Calculated properties

| Compound | Symmetry | Case | Method | Remark | Result |
|---|---|---|---|---|---|
| monoclinic Pb3Zn2S2Te3 | Cm | neutral V_Te center (site 2 of 3), 30-atom supercell, elemental reference states | r²SCAN | - | defect formation energy 1.60 eV |
| tetragonal Fe2CuAl3 | P4/mmm | - | r²SCAN | doubtful; without LO-TO splitting | highest-frequency Γ mode without LO–TO splitting 367 cm⁻¹ |
| orthorhombic Mg4NiZn | Fmmm | Ga_Zn center, on 1 of 4 sublattice sites | GGA-PBEsol | - | electronic DOS in a window of about ±0.4 eV centered on the Fermi energy 0.406 states/eV per atom |
| ScCoNiGe2 | I-4m2 | neutral Sc-on-Ge antisite, 25-atom cell, from the pure elements | HSE | doubtful: it includes the strain energy of another functional's geometry | defect formation energy 2.07 eV |